At the r2SCAN meta-GGA level, an additional B atom in a-Ta36Si14N50 (in one cell, at the most stable site, with nearby atoms Ta 2.15, Ta 2.16, Ta 2.17, Ta 2.17, Ta 2.21, Ta 2.22 Å away) (remark: a most stable site has a host atom moved to another place, and a lower one may have been missed; a learned potential made the glass) shows a partial charge on boron from Bader analysis of -1.78 e, a B partial volume (approx.) of 10.3 Å³ and a largest displacement magnitude among host atoms (on N) of 2.89 Å.

According to r2SCAN meta-GGA, one B atom captured by the Si monovacancy in MoSi2 (space group I4/mmm) (B next to 5 Si and 5 Mo) has a q_Bader(B) of -0.55 e and a B Bader volume of 10.6 Å³.